Computed values

When PbAu2O4 [I41/a] is calculated with HSE06, the calculated Eg is 1.71 eV.